Task: estimate the optB88-vdW result for Rb replacing Ba (RbBa) (10-fold site) in Ba$_{2}$RhPdGa in P4/nmm, tetragonal (doped with 12.5% rubidium).
Answer: D(E) averaged from about 0.4 eV below to about 0.4 eV above E$_{F}$ 0.473 states/eV per atom

Task: estimate the DFT-HSE06 result for AgPdZnSi2 in C2.
Answer: D(E) averaged from about 0.4 eV below to about 0.4 eV above E$_{F}$ 0.224 states/eV per atom

Q: What does mBEEF give for a neutral Mg vacancy (VMg) (site 4 of 4) in Mg$_{7}$In$_{4}$Sn in P$\bar{3}$m1, trigonal (supercell of 48 atoms)?
A: The D(E) averaged from about 0.4 eV below to about 0.4 eV above E$_{F}$ is 0.354 states/eV per atom.

Task: estimate the DFT-r2SCAN result for C replacing N (CN) in Fe$_{7}$InN$_{2}$ in Fm$\bar{3}$m, cubic (1 of 8 replaced).
Answer: D(E) averaged from about 0.4 eV below to about 0.4 eV above E$_{F}$ 0.653 states/eV per atom, spin polarization near the Fermi level -72.52 %, total magnetic moment per cell 70.4 μB and highest spin moment of any atom 3.182 μB

Task: estimate the HSE12 result for YScCSe in P6$_{3}$mc, hexagonal.
Answer: D(E) averaged from about 0.4 eV below to about 0.4 eV above E$_{F}$ 0.010 states/eV per atom

Q: What does r²SCAN+D3(BJ) give for Pd4Zn2SnGe in P4/mmm?
A: The D(E) averaged from about 0.4 eV below to about 0.4 eV above E$_{F}$ is 0.362 states/eV per atom.

Q: What does DFT-PBEsol give for the neutral B interstitial (B$_{i}$) in Sc$_{3}$Pd$_{12}$Al in P4/mmm, tetragonal (supercell of 32 atoms)?
A: The D(E) averaged from about 0.4 eV below to about 0.4 eV above E$_{F}$ is 0.486 states/eV per atom.

Task: estimate the optB88-vdW result for Mg replacing Al (MgAl) in CsCl-type IrAl (1 of 16 replaced).
Answer: D(E) averaged from about 0.4 eV below to about 0.4 eV above E$_{F}$ 0.228 states/eV per atom

Task: estimate the DFT-PBEsol result for MnP-type palladium monosilicide in Pnma, orthorhombic.
Answer: D(E) averaged from about 0.4 eV below to about 0.4 eV above E$_{F}$ 0.275 states/eV per atom, shear modulus (VRH average) 68.55 GPa, Hill-averaged Young's modulus 181.4 GPa, ν (Hill average) 0.323, isotropic aggregate V$_{P}$ 5.842 km/s and isotropic aggregate V$_{S}$ 2.987 km/s

Task: estimate the DFT-r2SCAN result for CuAl$_{5}$ in P4/mmm, tetragonal.
Answer: D(E) averaged from about 0.4 eV below to about 0.4 eV above E$_{F}$ 0.329 states/eV per atom

Q: What does DFT-PBEsol give for Li substituting for Pd in Y2RhPd in P4/mmm (1 in 8)?
A: The D(E) averaged from about 0.4 eV below to about 0.4 eV above E$_{F}$ is 0.587 states/eV per atom.

Q: What does DFT-HSE06 give for Nb$_{3}$Mo$_{3}$AgAl in R3, rhombohedral?
A: The D(E) averaged from about 0.4 eV below to about 0.4 eV above E$_{F}$ is 0.809 states/eV per atom.

Q: What does r²SCAN-L give for Hf$_{6}$Rh$_{8}$NiPt in I4/mmm, tetragonal?
A: The D(E) averaged from about 0.4 eV below to about 0.4 eV above E$_{F}$ is 0.518 states/eV per atom.

Q: What does HISS give for TaPd$_{5}$Zn$_{4}$ in P4/mmm, tetragonal?
A: The D(E) averaged from about 0.4 eV below to about 0.4 eV above E$_{F}$ is 0.263 states/eV per atom.

Q: What does TM give for P replacing C (PC) in hafnium lead carbide in P6$_{3}$/mmc, hexagonal (1 of 8 replaced)?
A: The D(E) averaged from about 0.4 eV below to about 0.4 eV above E$_{F}$ is 0.395 states/eV per atom.

Task: estimate the mBEEF result for Mg substituting for Si in A15 Nb3Si in Pm-3n (1 in 8).
Answer: D(E) averaged from about 0.4 eV below to about 0.4 eV above E$_{F}$ 1.055 states/eV per atom

Task: estimate the DFT-r2SCAN result for W substituting for Ta (site 4 of 5) in Ta5NbC3 in P3m1 (1 in 20).
Answer: D(E) averaged from about 0.4 eV below to about 0.4 eV above E$_{F}$ 0.281 states/eV per atom

Task: estimate the r²SCAN+SOC result for Ta replacing Nb (TaNb) in TiNbCN in I4$_{1}$md, tetragonal (1 of 8 replaced).
Answer: D(E) averaged from about 0.4 eV below to about 0.4 eV above E$_{F}$ 0.329 states/eV per atom

Q: What does r²SCAN-L give for a neutral Sc interstitial (Sc$_{i}$) in MgSc$_{2}$Br$_{6}$ in C2/m, monoclinic (supercell of 27 atoms)?
A: The D(E) averaged from about 0.4 eV below to about 0.4 eV above E$_{F}$ is 0.483 states/eV per atom.

Q: What does DFT-PBEsol give for TaAl$_{2}$ in Pnma, orthorhombic?
A: The D(E) averaged from about 0.4 eV below to about 0.4 eV above E$_{F}$ is 0.404 states/eV per atom.

Q: What does r²SCAN+D3(BJ) give for a neutral Te antisite on the Cu site (TeCu) (11-fold site) in cuprous telluride in C2/m, monoclinic (supercell of 24 atoms)?
A: The D(E) averaged from about 0.4 eV below to about 0.4 eV above E$_{F}$ is 0.267 states/eV per atom.

Q: What does DFT-PBEsol give for a neutral Ni vacancy (VNi) (next to 1 Ca and 11 Ni) in CaNi$_{8}$ in I4/mmm, tetragonal (supercell of 27 atoms)?
A: The D(E) averaged from about 0.4 eV below to about 0.4 eV above E$_{F}$ is 1.607 states/eV per atom, the spin polarization near the Fermi level is -52.98 %, the total magnetic moment per cell is 10.7 μB and the highest spin moment of any atom is 0.583 μB.

Q: What does DFT-r2SCAN give for V substituting for Cr (site 2 of 2) in LaCr4Se8 in R-3m (1 in 8)?
A: The D(E) averaged from about 0.4 eV below to about 0.4 eV above E$_{F}$ is 0.270 states/eV per atom, the spin polarization near the Fermi level is 73.71 %, the total magnetic moment per cell is 21.09 μB and the highest spin moment of any atom is 3.075 μB.

Q: What does DFT-PBEsol give for RuRhNi$_{2}$Al$_{4}$ in P4/mmm, tetragonal?
A: The D(E) averaged from about 0.4 eV below to about 0.4 eV above E$_{F}$ is 0.444 states/eV per atom.

Task: estimate the DFT-PBEsol result for Ge replacing Fe (GeFe) (next to 8 Fe) in D03 Fe$_{3}$Ga (doped with 8.33% germanium).
Answer: D(E) averaged from about 0.4 eV below to about 0.4 eV above E$_{F}$ 1.102 states/eV per atom, spin polarization near the Fermi level -21.69 %, total magnetic moment per cell 18.61 μB and highest spin moment of any atom 2.521 μB

Q: What does DFT-r2SCAN give for Zn replacing Mg (ZnMg) in MgHf$_{2}$Zr in P4mm, tetragonal (1 of 9 replaced)?
A: The D(E) averaged from about 0.4 eV below to about 0.4 eV above E$_{F}$ is 0.877 states/eV per atom.

Task: estimate the DFT-PBEsol result for Pb replacing Pt (PbPt) (next to 2 Cu and 10 Pt) in Pt$_{7}$Cu in Fm$\bar{3}$m, cubic (doped with 14.3% lead).
Answer: D(E) averaged from about 0.4 eV below to about 0.4 eV above E$_{F}$ 0.708 states/eV per atom

Q: What does DFT-r2SCAN give for a neutral Rh vacancy (site 2 of 3) in La2Rh4GaSn3 in P-4m2 (30-atom cell)?
A: The D(E) averaged from about 0.4 eV below to about 0.4 eV above E$_{F}$ is 0.615 states/eV per atom.

Q: What does DFT-r2SCAN give for Sb substituting for Pt (next to 3 Pt and 3 Te) in Pt2Te3 in R-3m (1 in 16)?
A: The D(E) averaged from about 0.4 eV below to about 0.4 eV above E$_{F}$ is 0.357 states/eV per atom.

Task: estimate the OFR2 result for Ba$_{2}$As in I4/mmm, tetragonal.
Answer: D(E) averaged from about 0.4 eV below to about 0.4 eV above E$_{F}$ 0.572 states/eV per atom

Task: estimate the DFT-r2SCAN result for Al substituting for Mg (next to 12 Mg) in Mg14CuBi in P-6m2 (2.38% Al).
Answer: D(E) averaged from about 0.4 eV below to about 0.4 eV above E$_{F}$ 0.347 states/eV per atom

Q: What does SOGGA give for Cu substituting for Mn in V3CrMn in C2/c (1 in 6)?
A: The D(E) averaged from about 0.4 eV below to about 0.4 eV above E$_{F}$ is 0.784 states/eV per atom.